Calculated properties

At the ωB97M-V/SMD//B3LYP-D4 with 12 explicit outer waters and a learned potential's vibrations level, the aqueous conversion of [Fe(C5H11NO2S)(OH)(H2O)4]²⁺ (octahedral, sextet, ligand bound by 1 carboxyl O, protonated at amine N) to [Fe(C5H11NO2S)(OH)(H2O)3]²⁺ (octahedral, sextet, ligand bound by 1 carboxyl O and 1 thioether S, protonated at amine N) (balanced by liquid water; ligand, in any protonation state: L-methioninate) (remark: not checked against measurements; unsure by about 10 kJ/mol) shows a standard Gibbs energy change (ΔG°, 25 °C) of 17.0 kJ mol⁻¹. According to PBE0-D3(BJ)/SMD//B3LYP-D4 with no outer waters, the aqueous conversion of [Hg(C3H4N2)2(H2O)2]²⁺ (roughly seesaw, singlet, ligand bound by 2 ring N, protonated at ring N ×2) to [Hg(C3H4N2)2(H2O)]²⁺ (T-shaped, singlet, ligand bound by 2 ring N, protonated at ring N ×2) (balanced by liquid water; ligand, in any protonation state: imidazole) (remark: not checked against measurements) has a standard Gibbs energy change (ΔG°, 25 °C) of -6.2 kJ mol⁻¹.